Simulation summary

Cd2SSe (space group P-4m2) (+3.6% shear strain between [100] and [001]) was studied in MACE-MPA-0 (machine-learned potential) (remark: without LO-TO splitting), where its top zone-centre optical mode equals 227 1/cm.
ScPb2NbO6 (space group P4/mmm) was studied in r²SCAN (remark: without LO-TO splitting), where its top zone-centre optical mode equals 750 1/cm.